DFT results

Formula; Method; Remark; Result
melt-quenched amorphous Ge₀.₃₆Sb₀.₁₉Te₀.₄₅; a learned potential; -; "density 5.606 g/cm³; number density 31.640 atoms/nm³; mean coordination 3.180"
amorphous B40Mo31W19Ti10; r2SCAN; a learned potential made the glass; density 10.2 g/cm³